We ran r2SCAN on hexagonal Ce1 In1 Zn1 (#194) ((11-20) in-plane biaxial strain of +0.75%) (remark: doubtful: it relaxed to a cell whose proportions differ from the given one's by over 8%) and found that its net magnetic moment μ is 0.40 μ_B/atom.

We ran r2SCAN on tetragonal Ba1 Ca1 Ni2 Si2 (#99) and found that its cell length a is 3.999 Å, its cell parameter along the c axis is 8.781 Å, its ρ_calc is 4.151 g/cm3 and its average distance from each atom to its closest neighbor is 2.587 Å.

When a two-dimensional structure of As2 Se3 is calculated with MACE-MPA-0 (machine-learned potential), the frequency of the lowest Γ-point optical mode (negative values denote imaginary frequencies) is 35.50 1/cm.

We ran r2SCAN on 1T-PtTe₂ ((0001) in-plane biaxial strain of -1%) and found that its density of states within about 0.2 eV of the Fermi energy is 0.367 states/eV per atom, its ⟨v_F⟩ is 4.927 10⁵ m/s, its E_strain is 2.370 meV per atom and its mean in-plane stress (negative in compression) is -1.454 GPa.